Simulation summary

crystal	space group	system	method	result	measured
SnO2	Pnma	(001) surface, 11.3 Å thick layer	MVS	ionisation energy 8.61 eV	SnO2 (P42/mnm): ionisation energy 8.6 eV
alpha-V2O5	Pmmn	P_O defect (2-fold site), dopant: P, 5%	r2SCAN meta-GGA	net spin magnetisation per cell 3 Bohr magnetons; maximum local spin moment 0.712 Bohr magnetons	-
Pd4Hf3Mg	P4/mmm	V_Pd⁰ defect, supercell size: 32 atoms	DFT (PBEsol)	average DOS within approximately ±0.4 eV of the Fermi level 0.847 states/eV per atom	-
HgCa2I4	R-3m	-	rVV10	volume 40.3 Å³ per atom	-